1. OH- and H-passivated Ge(100)-2×1 (one of each per dimer, OH lining one side of the row and H the other), surface Ge atom (bonded to H and 2 Ge, and to O of the adsorbate; 1.5 Å below the adsorbate-free surface's top heavy atom) beside reacted O2 (inserted into a surface Ge-Ge bond), θ = 0.78 nm⁻²: HSE06 ΔSCF on r2SCAN+rVV10 geometries (remark: a 3p hole stands in for the 3d one; other products may be lower) core-level Ge 3d5/2 binding energy (from the vacuum level of the adsorbate-free surface, calibrated to one measured line) 34.59 eV, core-level Ge 3d5/2 binding-energy shift (relative to the substrate's own line) 0.64 eV